TS for the homogeneous vapor-phase exchange of ligands that converts InF₃ and SiCl₄ into InClF₂ and SiCl₃F, via the spin-singlet route / ωB97X-D3(BJ) / In-F distance (breaking bond) 2.00 Å / In-F Mayer bond order (breaking bond) 0.58 / Si-Cl distance (breaking bond) 2.15 Å / Si-Cl Mayer bond order (breaking bond) 0.91 / In-Cl distance (forming bond) 2.54 Å / In-Cl Mayer bond order (forming bond) 0.40
homogeneous gas-phase protolytic reaction between InCl₂F and HCl producing InCl₃ and HF / ωB97X-D3(BJ) / In-F distance (reacting bond in the first reactant) 1.93 Å / In-F Mayer bond order (reacting bond in the first reactant) 0.88 / Hirshfeld charge on the In in the first reactant 0.77 e / H-Cl distance (reacting bond in the second reactant) 1.28 Å / H-Cl Mayer bond order (reacting bond in the second reactant) 0.99